Crystal	Symmetry	Case	Theory	Remark	Result	measured
Zr2W2N3	C2/m	uniaxial strain ε = -0.8% along [100]	MVS	-	density of states N(E) averaged over approximately EF ± 0.2 eV 0.237 states/eV per atom	-
RbPrSe2	R-3m	(10-10)-plane biaxial strain: +0.8%	DFT-PBEsol	-	strain along the (10-10) plane normal -0.240 %	-
ordered NiBr0.5Cl1.5	P1	P1 ordering, 36% unlike pairs	SevenNet-0 (machine-learned potential)	doubtful: it includes the strain energy of another functional's geometry	E_rel (reference: P1 ordering, 50% unlike pairs) 0.789 meV per atom	-
Nb2Ti3V4	P-3m1	(0001)-plane biaxial strain: +2%	PET-OMat-S (machine-learned potential)	-	E_strain 6.998 meV per atom; average in-plane stress (σxx + σyy)/2 (tensile > 0) 3.778 GPa	-
Ti2IrSi2	P4/mbm	-	TM	-	average volume per atom 14.4 Å³ per atom	-
MnPt7	Cmmm	(001)-plane biaxial strain: -1.5%	DFT-r2SCAN	-	magnetization M 0.63 μ_B/atom	-
HfMo2Se2Te4	P3m1	-	DFT-HSE06	-	calculated Eg 0.00 eV	-
MgVBr6	R-3	-	DFT-PBEsol	-	average volume per atom 25.3 Å³ per atom	-
MnCuCoAl	F-43m	-	DFT-r2SCAN	-	enthalpy of formation -0.29 eV atom⁻¹	-
PbSnZnSe3	P3m1	-	TASK	-	electron effective mass 0.70 m₀	-
TaGe	Immm	-	DFT-r2SCAN	-	average volume per atom 17.4 Å³ per atom	-
cubic perovskite KMnCl3	-	external pressure of 2 GPa	DFT-PBEsol	-	directionally averaged hole effective mass (harmonic mean) 0.922 m₀; maximum site-projected spin moment 4.205 μB	KMnCl3 (α, Pnma) at ambient pressure: ordered moment = 4.6 μB (for Mn)